Computed values

Task: estimate the r2SCAN meta-GGA result for the (10-11) facet of HfZrIr2Sn2 [P-6, #174].
Answer: specific surface energy 1.6 J m-2